strontium aluminum fluoride [No. 14], point defect Sm_Sr, site 4e at 0.18 0.22 0.36
functional: HSE06
remark: 4f levels left out
(0/1+) level relative to the valence band maximum: 8.70 eV
(0/1+) level's depth below the conduction band minimum: 1.12 eV

sodium orthoplumbate [No. 2], point defect Mg_Na, site 2i at 0.25 0.75 0.99, in the growth that favours it most
functional: r2SCAN with HSE06 band edges
remark: further charges may be stable
formation energy with the Fermi level at midgap: 0.06 eV

chalcopyrite-ordered In0.5Ga0.5As, point defect Mg_Ga, in the growth that favours it most
functional: r2SCAN+rVV10 with HSE06 band edges
formation energy with the Fermi level at midgap: 0.50 eV

ordered Hf0.5Zr0.5O2 [No. 7], Ti_Hf-La_Zr associate, an ordered alloy
functional: r²SCAN
Eb for La_Zr^0 + Ti_Hf^0 ⇌ (La_Zr–Ti_Hf)^0 (isolated defects minus complex): 0.36 eV
Eb for La_Zr^1- + Ti_Hf^0 ⇌ (La_Zr–Ti_Hf)^1- (isolated defects minus complex): 0.23 eV
Eb for La_Zr^1- + Ti_Hf^1- ⇌ (La_Zr–Ti_Hf)^2- (isolated defects minus complex): 0.06 eV
Eb for La_Zr^1- + Ti_Hf^2- ⇌ (La_Zr–Ti_Hf)^3- (isolated defects minus complex): -0.13 eV

D011 nickel trialuminide, (110) surface, terminated by NiAl over 2 Al
functional: r²SCAN
shift of the outer Ni atoms toward the vacuum, relative to the slab midplane: -0.14 Å
shift of the outer Al atoms toward the vacuum, relative to the slab midplane: -0.16 Å

Lu2In [No. 194], (0001) surface, terminated by half a plane of Lu over LuIn
functional: r²SCAN
shift of the outer Lu atoms toward the vacuum, relative to the slab midplane: -0.18 Å

Na2HgO2 [No. 139], point defect C_O
functional: r2SCAN with HSE06 band edges
zero-phonon line energy E_ZPL for capture of an electron by the defect with charge +1: 1.59 eV
lattice relaxation energy for electron capture by the +1 charge state: 0.44 eV
⟨ħω⟩ (e⁻ capture, initial q = +1): 67 meV
classical ΔEb for nonradiative electron capture at charge +1: 0.74 eV
vertical emission energy for radiative electron capture by the +1 state: 1.15 eV
300 K emission peak width (FWHM) for capture of a CBM electron by the +1 charge state: 0.44 eV

MnIr2Te6 [No. 12], (100) surface, terminated by Te over Ir
functional: r²SCAN
surface energy γ: 0.7 J/m^2

SiS2 [P-3m1]
functional: r2SCAN+rVV10
layer thickness d (between outermost atomic centres): 2.62 Å
monolayer strain on release from the crystal: 0.0 %
interlayer d-spacing of the bulk: 5.89 Å
shortest distance between atoms in adjacent layers: 3.78 Å

rhombohedral boron monosulfide, point defect P_S
functional: HSE06
(1-/0) level relative to the valence band maximum: 0.81 eV
(1-/0) level's depth below the conduction band minimum: 2.14 eV

Rb2Li14Pb3O14 [No. 71], point defect Al_Pb, site 2c at 0.5 0.5 0
functional: r2SCAN with HSE06 band edges
(1-/0) level relative to the valence band maximum: 1.58 eV
(1-/0) level's depth below the conduction band minimum: 1.84 eV

Cd2Sn2SbAs3 [C2], neutral Sn vacancy, Sn-rich
functional: r2SCAN+rVV10
remark: ends as Sb on Sn's site beside a vacancy of Sb
formation energy of the unrelaxed defect: 4.16 eV